DFT results

Q: What does RPBE ΔSCF on r2SCAN+rVV10 geometries give for a surface W atom (bonded to 10 W, and to Cl of the adsorbate; level with the adsorbate-free surface's top heavy atom; one of 6 alike) beside reacted PCl3 (split into P (on W) and 3 × Cl (on W)) on clean W(110) surface (coverage = 0.88/nm2) (remark: its lab check passed, but had no case like this; other products may be lower)?
A: The core-level W 4f7/2 binding energy (from the Fermi level, calibrated to one measured line) is 31.27 eV and the core-level W 4f7/2 binding-energy shift (relative to the substrate's own line) is -0.12 eV.